First-principles data

When Ca₂CuGa₆ (P3̄m1) is calculated with r2SCAN, the colour CIELAB (L*) is 85, the colour CIELAB (a*) is 1, the colour CIELAB (b*) is 3 and the colour CIELAB (C*) is 3.

We ran r2SCAN on Y₂ReO₅ (I4/m) and found that its mean Bader charge (Y) is 2.29 e, its mean Bader charge (Re) is 1.95 e and its mean Bader charge (O) is -1.30 e.

When VRh₄Zn₂Ge (P4/mmm) is calculated with r2SCAN, the field gradient Vzz (Ge) is -0.18 ×10²¹ V/m², the field gradient's asymmetry (Ge) is 0.00, the quadrupole coupling size (Ge) is 0.872 MHz and the highest NQR line (Ge) is 0.145 MHz.

We ran r2SCAN on CaCu9Ge4 (I4/mcm) and found that its interband ε2 (0.5 eV) is 35, its interband ε2 (0.75 eV) is 44, its interband ε2 (1 eV) is 50, its interband ε2 (1.25 eV) is 50, its interband ε2 (1.5 eV) is 40 and its interband ε2 (2 eV) is 30.